Computed values

1. gaseous bis(bis(trimethylsilyl)amido)germanium (Ge(hmds)2), N atom (bonded to 2 Si and Ge; one of 2 alike), in the isolated-molecule limit: RPBE ΔSCF on r²SCAN+rVV10 geometries N 1s core-electron binding energy (CEBE) relative to vacuum after calibration to a single measured line 402.10 eV, N 1s CLS relative to N coordinated to 3 H in an isolated NH$_3$ molecule -3.42 eV
2. clean (-111)-oriented monoclinic HfO$_2$ surface, N atom (bonded to 3 H, and to Hf of the surface; donating an H bond to O) of intact adsorbed NH3, areal coverage of 0.76 per square nanometer: HSE06 ΔSCF on r²SCAN+rVV10 geometries (remark: its lab check passed, but had no case like this) N 1s binding energy (referenced to the vacuum level of the adsorbate-free surface, calibrated to one measured line) 405.74 eV